bare copper(111), reaction Mn(EtCp)2 → C14H17Mn* + H* (by C-H scission; Mn(EtCp)2 = bis(ethylcyclopentadienyl)manganese), in-plane cell area 0.88 nm² by RPBE//r²SCAN+rVV10 (remark: not checked against measurements; the gas's spin state is unsure) → ΔE_rxn (separated reactants → adsorbed products) 0.95 eV
bare tungsten(110), MoO2Br2 adsorbed, supercell area 1.13 nm², p_gas = 10 Pa by transition-state theory on rev-vdW-DF2//r²SCAN+rVV10 (remark: this method missed its lab check on desorption; a lower, reacted state exists) → log10 of the equilibrium fractional coverage of the molecular (non-dissociated) precursor state at 250 °C, ignoring its reactions 0.0